Within r2SCAN, CaIn6Sn in P4/mmm is found to have a stiffness coefficient c11 of 47.3 GPa, a stiffness coefficient c12 of 33.8 GPa, a stiffness coefficient c13 of 41.3 GPa, a stiffness coefficient c33 of 51.6 GPa, a stiffness coefficient c44 of 17.2 GPa and a stiffness coefficient c66 of 9.5 GPa.
SrMgCoF6 in P-31c was studied in r2SCAN+U, where its stiffness coefficient c11 equals 120 GPa, its stiffness coefficient c12 equals 62.4 GPa, its stiffness coefficient c13 equals 57.9 GPa, its stiffness coefficient c33 equals 86.7 GPa, its stiffness coefficient c44 equals 41.7 GPa and its stiffness coefficient c15 equals 13.4 GPa.
Fe2Ga9 in P21/c was studied in r2SCAN, where its stiffness coefficient c46 equals 2.9 GPa.
ordered MgSe0.2S0.8 in I4/mmm was studied in r2SCAN, where its stiffness coefficient c11 equals 151 GPa, its stiffness coefficient c12 equals 35.8 GPa, its stiffness coefficient c13 equals 42.3 GPa, its stiffness coefficient c33 equals 145 GPa, its stiffness coefficient c44 equals 57.2 GPa and its stiffness coefficient c66 equals 50.9 GPa.
Within r2SCAN, CoSe5 in P2/m is found to have a stiffness coefficient c46 of 1.6 GPa.
Within r2SCAN, CaYSi4 in I-4m2 is found to have a stiffness coefficient c11 of 115 GPa, a stiffness coefficient c12 of 35.2 GPa, a stiffness coefficient c13 of 56.8 GPa, a stiffness coefficient c33 of 207 GPa, a stiffness coefficient c44 of 46.2 GPa and a stiffness coefficient c66 of 24.8 GPa.
V2CoPd in P4/mmm was studied in r2SCAN, where its stiffness coefficient c11 equals 298 GPa, its stiffness coefficient c12 equals 59.6 GPa, its stiffness coefficient c13 equals 135 GPa, its stiffness coefficient c33 equals 314 GPa, its stiffness coefficient c44 equals 111 GPa and its stiffness coefficient c66 equals 35.7 GPa.
Sr2ZnBiSb in Cmc21 was studied in r2SCAN+rVV10, where its stiffness coefficient c11 equals 83.3 GPa, its stiffness coefficient c12 equals 29.2 GPa, its stiffness coefficient c13 equals 26.2 GPa, its stiffness coefficient c22 equals 62.4 GPa, its stiffness coefficient c23 equals 24.9 GPa and its stiffness coefficient c33 equals 35.4 GPa.